Simulation summary

Within r²SCAN, the point defect V_O (q = 0) (2-fold site) in orthorhombic ScNiAlO4 (Imma) (28-atom host supercell) (remark: not the ground state) is found to have a max. displacement of host atoms of 0.083 Å. The point defect Li_i (q = 0) in hexagonal MoTiTe4 (P-6m2) (24-atom host supercell) was studied in r2SCAN+rVV10, where its max. displacement of host atoms equals 0.097 Å. Within HSE06, a neutral Ar interstitial in TlBC4N4 (C2/c) (40-atom cell) is found to have a max. displacement of host atoms of 0.635 Å. A neutral O interstitial in ScHf2Pt9 (P4/mmm) (24-atom cell) was studied in r²SCAN, where its max. displacement of host atoms equals 0.213 Å. Within HSE06, the point defect H_i (q = 0) in orthorhombic RbC (Pnma) (32-atom host supercell) is found to have a max. displacement of host atoms of 0.144 Å. Within r²SCAN, the point defect He_i (q = 0) in tetragonal Ta5Pd (P4/mmm) (24-atom host supercell) is found to have a max. displacement of host atoms of 0.311 Å. Within r²SCAN, the point defect V_Sc (q = 0) (12-fold site) in hexagonal Sc8Se (P-62m) (27-atom host supercell) is found to have a max. displacement of host atoms of 0.126 Å. The point defect Hg_Se (q = 0) in tetragonal Na2HgSe2 (I4/mmm) (25-atom host supercell) was studied in PBEsol, where its max. displacement of host atoms equals 0.385 Å.